Calculated properties

At the r²SCAN level, MgZr3Fe8 intermetallic (space group P-4m2) shows a current spin polarization of 54 %, a lowest Drude plasma frequency in any crystal direction of 2.73 eV, a highest Drude plasma frequency along any direction of 2.79 eV, a resistivity–mean free path product of 24.7 10⁻¹⁶ Ω m², a resistivity–mean free path product along the most favorable axis of 24.1 10⁻¹⁶ Ω m² and a highest ρλ among the transport axes of 24.9 10⁻¹⁶ Ω m². According to r²SCAN, rubidium manganese selenide (RbMnSe2) (space group I-4m2) has a current spin polarization of 100 %, a lowest Drude plasma frequency in any crystal direction of 1.30 eV, a highest Drude plasma frequency along any direction of 2.63 eV, a resistivity–mean free path product of 35.6 10⁻¹⁶ Ω m², a resistivity–mean free path product along the most favorable axis of 26.7 10⁻¹⁶ Ω m² and a highest ρλ among the transport axes of 105.5 10⁻¹⁶ Ω m². According to r²SCAN, manganese gallium boride (Mn3GaB) (space group Pm-3m) has a current spin polarization of 52 %, a lowest Drude plasma frequency in any crystal direction of 4.64 eV, a highest Drude plasma frequency along any direction of 4.64 eV, a resistivity–mean free path product of 12.7 10⁻¹⁶ Ω m², a resistivity–mean free path product along the most favorable axis of 12.7 10⁻¹⁶ Ω m² and a highest ρλ among the transport axes of 12.7 10⁻¹⁶ Ω m². At the r²SCAN level, Ti2Mn3NiC (space group P4/mmm) shows a current spin polarization of -33 %, a lowest Drude plasma frequency in any crystal direction of 2.12 eV, a highest Drude plasma frequency along any direction of 3.73 eV, a resistivity–mean free path product of 14.3 10⁻¹⁶ Ω m², a resistivity–mean free path product along the most favorable axis of 10.9 10⁻¹⁶ Ω m² and a highest ρλ among the transport axes of 38.7 10⁻¹⁶ Ω m². According to r²SCAN, manganese palladium nitride (MnPd3N) (space group Pm-3m) has a current spin polarization of 0.0 %, a lowest Drude plasma frequency in any crystal direction of 3.87 eV, a highest Drude plasma frequency along any direction of 3.87 eV, a resistivity–mean free path product of 13.8 10⁻¹⁶ Ω m², a resistivity–mean free path product along the most favorable axis of 13.8 10⁻¹⁶ Ω m² and a highest ρλ among the transport axes of 13.8 10⁻¹⁶ Ω m². According to r²SCAN, hexagonal Fe3Sn has a current spin polarization of 74 %, a lowest Drude plasma frequency in any crystal direction of 5.00 eV, a highest Drude plasma frequency along any direction of 5.62 eV, a resistivity–mean free path product of 11.8 10⁻¹⁶ Ω m², a resistivity–mean free path product along the most favorable axis of 9.8 10⁻¹⁶ Ω m² and a highest ρλ among the transport axes of 13.0 10⁻¹⁶ Ω m².